Within HSE06, BiCuS3 [Pnma] is found to have a theoretical band gap of 0.80 eV.
Pt3Cu2In [No. 65] was studied in r2SCAN, where its states at the Fermi level equals 0.32 per eV per atom.